Computed values

## CaScP (space group P4/nmm)
PET-MAD-S 1.6 (machine-learned potential) results
Hill-averaged shear modulus GH: 47.50 GPa
Young's modulus (Voigt–Reuss–Hill average): 115.4 GPa
elastic modulus C11: 115.5 GPa
elastic modulus C12: 51.20 GPa
elastic modulus C13: 35.91 GPa
elastic modulus C33: 130.1 GPa

## SrSnSe2 (space group R-3m)
PBEsol results
Hill-averaged shear modulus GH: 27.50 GPa
Young's modulus (Voigt–Reuss–Hill average): 69.71 GPa
elastic modulus C11: 82.49 GPa
elastic modulus C12: 25.31 GPa
elastic modulus C13: 39.45 GPa

## FeCo5Al3Si3 (space group Imm2)
MACE-MPA-0 (machine-learned potential) results
Hill-averaged shear modulus GH: 116.4 GPa
Young's modulus (Voigt–Reuss–Hill average): 300.9 GPa
largest normal-mode wavenumber at the simulation cell's Brillouin-zone center: 390.8 cm^-1
excess enthalpy over a mechanical mixture of Fm-3m Co2AlSi and Fm-3m Fe2AlSi: -18.35 meV per atom
νH: 0.293
polycrystalline longitudinal sound velocity: 7.756 km s⁻¹

## CaAg2GeS4 (space group I222)
SevenNet-0 (machine-learned potential) results
Hill-averaged shear modulus GH: 6.74 GPa
Young's modulus (Voigt–Reuss–Hill average): 18.96 GPa
νH: 0.408
polycrystalline longitudinal sound velocity: 3.184 km s⁻¹
vt (polycrystal): 1.258 km s⁻¹
elastic Debye temperature θD: 150.8 K

## InAl4BSb6 (space group P3m1)
SevenNet-0 (machine-learned potential) results
Hill-averaged shear modulus GH: 12.09 GPa
Young's modulus (Voigt–Reuss–Hill average): 33.46 GPa
elastic modulus C11: 66.84 GPa
elastic modulus C12: 36.18 GPa
elastic modulus C13: 37.20 GPa
elastic modulus C33: 78.78 GPa

## YIn2AlN4 (space group Cmmm)
SevenNet-0 (machine-learned potential) results
Hill-averaged shear modulus GH: 79.17 GPa
Young's modulus (Voigt–Reuss–Hill average): 208.3 GPa
νH: 0.316
polycrystalline longitudinal sound velocity: 6.591 km s⁻¹
vt (polycrystal): 3.420 km s⁻¹
elastic Debye temperature θD: 493.5 K

## Ba2ScBiO6 (space group Fm-3m)
PBEsol results
Hill-averaged shear modulus GH: 85.34 GPa
Young's modulus (Voigt–Reuss–Hill average): 211.7 GPa
elastic modulus C11: 258.9 GPa
elastic modulus C12: 74.12 GPa
elastic modulus C44: 80.95 GPa

## Zn9Li (space group P4/mmm)
MACE-MPA-0 (machine-learned potential) results
remark: doubtful: the cell is unstable against strain in DFT
Hill-averaged shear modulus GH: 8.41 GPa
Young's modulus (Voigt–Reuss–Hill average): 24.01 GPa
elastic modulus C11: 71.53 GPa
elastic modulus C12: 53.01 GPa
elastic modulus C13: 42.73 GPa
elastic modulus C33: 74.90 GPa

## Cd5HgSe4Te2 (space group P3m1)
Stillinger-Weber (force field) results
Hill-averaged shear modulus GH: 23.95 GPa
Young's modulus (Voigt–Reuss–Hill average): 61.68 GPa
elastic modulus C11: 80.84 GPa
elastic modulus C12: 33.12 GPa
elastic modulus C13: 30.20 GPa
elastic modulus C33: 87.35 GPa

## BTaO4 (space group F-43m)
PBEsol results
Hill-averaged shear modulus GH: 37.06 GPa
Young's modulus (Voigt–Reuss–Hill average): 102.0 GPa
νH: 0.376
polycrystalline longitudinal sound velocity: 6.954 km s⁻¹
vt (polycrystal): 3.096 km s⁻¹

## Hf2SnTe3H6 (space group Cm)
PET-OMAD-S (machine-learned potential) results
Hill-averaged shear modulus GH: 30.70 GPa
Young's modulus (Voigt–Reuss–Hill average): 79.91 GPa
νH: 0.301
polycrystalline longitudinal sound velocity: 3.602 km s⁻¹
vt (polycrystal): 1.921 km s⁻¹
elastic Debye temperature θD: 262.7 K

## Hg2ZnSSe2 (space group P3m1)
PET-MAD-S 1.6 (machine-learned potential) results
Hill-averaged shear modulus GH: 17.27 GPa
Young's modulus (Voigt–Reuss–Hill average): 46.70 GPa
elastic modulus C11: 71.44 GPa
elastic modulus C12: 41.11 GPa
elastic modulus C13: 37.46 GPa
elastic modulus C33: 104.5 GPa